First-principles data

According to PBEsol ΔSCF on r²SCAN+rVV10 geometries, a surface Zn atom (bonded to 2 O, and to 2 F of the adsorbate; level with the adsorbate-free surface's top heavy atom) beside the adsorbed product of the step WF5* → WF4* + F* (earlier: WF6 dissociates at its bond to F) on pristine wurtzite ZnO(10-10) (surface coverage 0.75 nm⁻²) (remark: its lab check passed, but had no case like this; its calibration, in a metal, may not carry over; the product may have lower forms) has a binding energy Eb of the zinc 2p3/2 level with respect to the vacuum level of the surface without adsorbates (calibrated to one measured line) of 1026.83 eV.